Formula & Space group & Theory & B_0 [GPa] \\
\hline
MgGa2SiN4 & #121 & r2SCAN & 195 \\